Simulation summary

| formula | system | theory | remark | largest displacement of O from its ideal site [Å] |
|---|---|---|---|---|
| perovskite-type CaTiO₃ with 1 W on the Ti sublattice and 1 vacancy on the Ca sublattice per 8 formula units | space group P1, fully optimized lattice, most stable atomic arrangement found | r2SCAN+rVV10 | not checked against measurements | 0.50 |